Simulation summary

Calculations on neutral interstitial Sc (Sc_i) in Sc6PtTe2 [P31m] (27 atoms/cell) with optB88-vdW yield an electronic DOS in a window of about ±0.4 eV centered on the Fermi energy of 1.027 states/eV per atom.
Calculations on the neutral La vacancy (V_La) in MgLaAu4Zn2 [R-3m] (32 atoms/cell) with DFT (r2SCAN) yield an electronic DOS in a window of about ±0.4 eV centered on the Fermi energy of 0.386 states/eV per atom.
Calculations on NbMo3S2Se6 [P-6m2] with rVV10 yield an electronic DOS in a window of about ±0.4 eV centered on the Fermi energy of 0.215 states/eV per atom.
Calculations on a neutral Sc-on-Sn antisite (site 1 of 3) in ScRu3Sn2 [P-3m1] (36-atom cell, from the pure elements) with DFT (r2SCAN) yield an energy of formation of 0.04 eV.
Calculations on CaZnIn2N2 [Imma] with DFT (PBEsol) (remark: doubtful) yield an electronic DOS in a window of about ±0.4 eV centered on the Fermi energy of 0.138 states/eV per atom.
Calculations on a Se dopant on a Br site (Se_Br) in a sheet of LaBrI2 (1 out of 8) with DFT (r2SCAN) yield an IP of 6.56 eV.
With DFT (r2SCAN), we obtain for a neutral Ga-on-Te antisite defect (Ga_Te) (site 6 of 6) in a sheet of InGa2Te3 (36 atoms/cell) (remark: doubtful) an IP of 4.95 eV.
Calculations on ScCr2Te4 [C2/m] with PBEsol+SOC yield an electronic DOS in a window of about ±0.2 eV centered on the Fermi energy of 0.543 states/eV per atom, a maximum site-projected spin moment of 3.177 μB and a magnitude of the largest atomic orbital magnetic moment of 0.026 μB.